Computed values

BaAg (R$\bar{3}$m), spin polarization neglected; r²SCAN; enthalpy of formation: -0.24 eV atom⁻¹
Co$_2$In$_2$Si$_3$ (R$\bar{3}$m); r²SCAN; enthalpy of formation: -0.27 eV atom⁻¹
TiV$_2$O$_6$ (C2/m); r2SCAN+U; enthalpy of formation: -2.70 eV atom⁻¹
Co$_2$NiCu$_3$As$_3$ (P2$_1$/m); r2SCAN+rVV10; enthalpy of formation: -0.11 eV atom⁻¹
Nb$_2$PdSn$_2$ (Pma2); r²SCAN; enthalpy of formation: -0.27 eV atom⁻¹
CaLa2PtO6 (P21/c), no spin; r²SCAN; enthalpy of formation: -2.78 eV atom⁻¹
MgMn$_3$Ni$_4$ (P4/mmm); r²SCAN; enthalpy of formation: -0.25 eV atom⁻¹
Zn3SnSe5 (P3m1); r2SCAN+rVV10; enthalpy of formation: -0.68 eV atom⁻¹
SnMoN (P$\bar{1}$); r2SCAN+rVV10; enthalpy of formation: -0.31 eV atom⁻¹
Ag$_2$NbO$_3$ (C2/m); r²SCAN; enthalpy of formation: -1.64 eV atom⁻¹
Sr$_5$As$_2$S$_2$ (Pnma); r²SCAN; enthalpy of formation: -1.74 eV atom⁻¹
MnCo2As2 (P4mm); r2SCAN+rVV10; enthalpy of formation: -0.16 eV atom⁻¹
Hf6GaPb (Fm-3m); r²SCAN; enthalpy of formation: -0.14 eV atom⁻¹
Mn$_2$TaV$_3$Sb$_2$Te$_4$ (P$\bar{3}$m1); r2SCAN+rVV10; enthalpy of formation: -0.41 eV atom⁻¹
In$_2$Si (P2$_1$/m); r²SCAN; enthalpy of formation: 0.03 eV atom⁻¹
molybdenum dinitride (MoN$_2$) (P$\bar{6}$m2); r²SCAN; enthalpy of formation: -0.40 eV atom⁻¹
Sr$_3$AlWN$_5$ (Cmcm); r²SCAN; enthalpy of formation: -0.95 eV atom⁻¹
calcium hafnium sulfide (CaHfS$_3$) (Pnma); r2SCANh; enthalpy of formation: -2.08 eV atom⁻¹
RbNa$_3$TiS$_4$ (P$\bar{4}$3m); HSEsol; enthalpy of formation: -1.37 eV atom⁻¹
Sc$_2$SbTe$_5$ (I4/mmm); r2SCAN+rVV10; enthalpy of formation: -0.66 eV atom⁻¹
YTa$_2$Co$_9$ (R$\bar{3}$m), spin polarization neglected; r²SCAN; enthalpy of formation: 0.07 eV atom⁻¹
Bi$_2$PdHfO$_6$ (P2$_1$/c); r²SCAN; enthalpy of formation: -1.86 eV atom⁻¹
Ta$_2$NbCoP$_2$S$_2$ (R3m); PBEsol; enthalpy of formation: -0.90 eV atom⁻¹
cobalt pyrovanadate (Co$_2$V$_2$O$_7$) (C2/c); r2SCAN+U; enthalpy of formation: -2.00 eV atom⁻¹
Ta$_3$Ni$_4$WTe$_4$ (P2/m); r2SCAN+rVV10; enthalpy of formation: -0.30 eV atom⁻¹
Ta$_2$RuAu (P4/mmm); r²SCAN; enthalpy of formation: -0.19 eV atom⁻¹
BaLaNbVO$_6$ (R$\bar{3}$); HSE06; enthalpy of formation: -3.08 eV atom⁻¹
La2S3 (R-3c); r2SCAN+rVV10; enthalpy of formation: -2.44 eV atom⁻¹; vs measured: La2S3 (phase not stated): formation enthalpy -1284 kJ/mol (298 K)
Ni$_2$TiSiO$_6$ (P6$_3$22); r2SCAN+U; enthalpy of formation: -2.25 eV atom⁻¹
Hf$_2$TiO$_5$ (Cmcm), spin polarization neglected; r2SCAN+U; enthalpy of formation: -3.36 eV atom⁻¹
Sn$_2$OS$_3$ (C2/m); r2SCAN+rVV10; enthalpy of formation: -0.83 eV atom⁻¹
ScBi$_3$As$_4$ (Pm); r2SCAN+rVV10; enthalpy of formation: -0.39 eV atom⁻¹